| Formula | Space group | Theory | Rigidity modulus [GPa] | Young's modulus E [GPa] |
|---|---|---|---|---|
| Mn2 Ni1 Se4 | Fd-3m | r²SCAN | 27 | 72 |